Computed values

## HgGeS (space group Pmn2$_{1}$, no. 31)
DFT-r2SCAN results
calculated band-gap energy: 0.93 eV

## Al$_{2}$GaIn$_{4}$P$_{7}$ (space group Imm2, no. 44), substitutional sulfur on the phosphorus site (S$_{\mathrm{P}}$) (site 3 of 7), 1 in 14
DFT-HSE06 results
remark: doubtful: it includes the strain energy of another functional's geometry
energy of substitution: 0.64 eV

## Au$_{5}$Y$_{3}$ (10-10) surface (space group P-62m, no. 189), 6.3 Å film
PET-OMat-S (machine-learned potential) results
γ$_{surf}$: 1.08 J/m^2

## Al$_{5}$Ni$_{2}$Ti (100) surface (space group I4/mmm, no. 139), 7.8 Å film
DFT-HSE06 results
calculated band-gap energy: 0.00 eV